DFT-r2SCAN predicts that CsRbAlInO4 (P2/m) (remark: doubtful) has a hole eff. mass (directional harmonic avg.) of 1.128 m_e.
GLLB-SC gives magnesium sulfide (P4/nmm) a computed Eg^dir of 5.415 eV.
DFT-r2SCAN gives Sc2Se (P4/nmm) (in the unit cell of Sc2S) (remark: without LO-TO splitting) a highest phonon wavenumber at q = 0 (without LO–TO splitting) of 279 cm⁻¹.
DFT-PBEsol gives AlInGa2As3Sb (Amm2) an arithmetic mean of the Voigt and Reuss shear moduli of 32.24 GPa, a Young's modulus E in the Hill approximation of 81.96 GPa, a highest Γ-point phonon frequency of the simulation cell of 320.5 cm⁻¹, an enthalpy of mixing ΔH_mix from the Amm2 end members In2Ga2As3Sb and Al2Ga2As3Sb of 22.70 meV per atom, a Voigt-Reuss-Hill Poisson ratio ν_VRH of 0.271 and an empirical Vickers hardness estimate of 4.868 GPa.
r2SCAN+D3(BJ) gives RaSnF6 (R-3) (at 3 gigapascals) a V/N of 14 Å³ per atom.
DFT-HSE06 gives Ag3Pd (Pm-3m) (on the lattice of Ag3Cu) a softest optical mode frequency at q = 0 (negative if unstable) of 122.0 cm⁻¹.
optB86b-vdW predicts that Hf2TiRuN4 (P2/m) has a density of states within about 0.2 eV of the Fermi energy of 0.708 states/eV per atom.
rigid-ion Morse (force field) gives MgZnO2 (P4/mmm) (+3% uniaxial strain along [110]) a V/N of 9 Å³ per atom.